First-principles data

Within transition-state theory on r2SCAN+rVV10, the reaction O-H* + Ru(dmbd)(CO)3 → O-Ru(CO)3(dmbd·H)* (Ru(dmbd)(CO)3 = tricarbonyl(2,3-dimethylbutadiene)ruthenium) at a full inhibitor layer of trimethoxy(propyl)silane (bound by Si(nPr)(OMe)3 + H* → SiC5H13O2* + CH4O; 2.8 per nm²), less one molecule per cell, on amorphous SiO₂ surface bearing 4.1 OH groups per nm² (surface cell area 1.45 nm², p = 10 Pa) (remark: not checked against measurements; an unconfirmed saddle; one patch of a glass that a learned potential made; the product can fall back, so it assumes a further step that takes 1 s; the slab has a lower form; with estimated vibrations) is found to have a log10 of the net rate per site in s⁻¹ at 150 °C, ignoring competing reactions of -20.3, a log10 of the net rate per site in s⁻¹ at 250 °C, ignoring competing reactions of -19.6 and a log10 of the net rate per site in s⁻¹ at 350 °C, ignoring competing reactions of -19.1.